Computed values

* Ga2ZnPdSr (space group I-4m2): r2SCAN+D3(BJ) formation energy -0.56 eV/atom
* Cd8PS5Te2 (space group P-42m), distant pair: SCAN (remark: doubtful: the moment doesn't fit the electron count, so bands are partly filled on this k-mesh) net spin moment of the cell 0.651 μB, largest spin moment on one atom 0.183 μB
* Co2PtTe4 (space group I41/amd), P substituting for Te, 1 in 16: r²SCAN density of states within about 0.4 eV of the Fermi level 0.455 states/eV per atom
* HfGeO4 (space group P21/c): r2SCAN+rVV10 (remark: doubtful: it includes the strain energy of another functional's geometry) formation energy -2.87 eV/atom